1. monoclinic Al$_7$BN$_8$ in Cm, Co interstitial (Co$_{\mathrm{i}}$), an ordered alloy: r²SCAN minimum Co–N interatomic distance in charge state +3 1.98 Å, minimum Co–B interatomic distance in charge state +1 1.86 Å, minimum Co–B interatomic distance in charge state 0 1.77 Å, minimum Co–B interatomic distance in charge state -1 1.76 Å